Simulation summary

## amorphous InGaZnO4 quenched at 270 K/ps, H atom (neighbours Zn at 1.64 Å (which has 3 O), Zn at 1.79 Å (4 O); nearest O at 2.58 and 2.74 Å) at interstitial H (charge -1; as H on metal; nearest metals Zn at 1.6 Å, Zn at 1.8 Å, In at 2.7 Å, Zn at 3.2 Å and Zn at 3.6 Å)
LAK on r²SCAN geometries results
remark: such values missed their lab check, which had only other elements; a learned potential made the glass; the structure isn't a minimum in HSE06; usually not the lowest form at this charge
²H quadrupolar coupling constant (C_Q): 0.064 MHz
η_Q: 0.43